Computed values

CHGNet 0.3.0 (machine-learned potential) run on LiSrP (P-6m2), (11-20) plane strained biaxially by +2.4%, remaining dimensions unchanged finished: lowest optical phonon frequency at Γ (imaginary shown as negative) = 70.95 cm^-1
GFN1-xTB (tight binding) run on fcc copper, uniaxially strained by +2% along [001], zero transverse strain finished: strain energy per atom = 1.524 meV/atom, σ (uniaxial, tension positive) = 1.611 GPa
GGA-PBEsol run on ZnGeN2 (R-3m) finished: θD from elastic constants = 584.2 K
GGA-PBEsol run on MoIr2Zn (P4/mmm) finished: bulk modulus K = 269 GPa